At the LDA on r2SCAN geometries level, slip by 1/6[11-2] on the (111) plane in boron nitride [F-43m] (glide-set plane, compressed 3% along the slip-plane normal, with the work term of that constant normal stress included in the energy) (remark: not checked against measurements) shows a unstable stacking fault energy (relaxed only along the normal) of 4056 mJ/m² and a fault energy after the whole slip (relaxed only along the normal) of 328 mJ/m².
According to RPBE on r2SCAN geometries, glide by [010] on the (001) slip plane of dinickel silicide [Pnma] (0.61 Å gap between the atomic planes sheared past each other, unit cell with b < a < c) (remark: not checked against measurements) has a unstable stacking fault energy (also relaxed sideways) of 1411 mJ/m².